Computed values

According to RPBE on r2SCAN geometries, substitutional V on the Rh sublattice at an anti-phase boundary on (110) in RhAl (Pm-3m, no. 221) (fault vector 1/2[1-11], slid laterally off the ideal configuration) (remark: not checked against measurements) has a segregation energy (on the site nearest the fault plane, negative if bound) of 0.001 eV.